DFT results

| formula | symmetry | method | result |
|---|---|---|---|
| Ag$_5$SrTe$_4$ | #71 | r2SCAN+rVV10 | reflectance (450 nm) 31 %; reflectance (550 nm) 26 %; reflectance (633 nm) 24 %; reflectance (650 nm) 23 % |
| C$_{20}$H$_{30}$Br$_2$Th | #42 | r2SCAN+rVV10 | density 2.10 g/cm³ |
| C16H12Cl2CoN8 | P-1 | r2SCAN+rVV10 | energy above hull 307 meV/atom; cohesive energy 5.03 eV/atom; density 1.73 g/cm³ |
| Ni$_{12}$P$_7$Tb$_2$ | #174 | DFT (r2SCAN) | states at the Fermi level 0.47 per eV per atom |